DFT results

CrB-type ScSi was studied in r2SCAN meta-GGA, where its volume equals 18.1 Å³ per atom.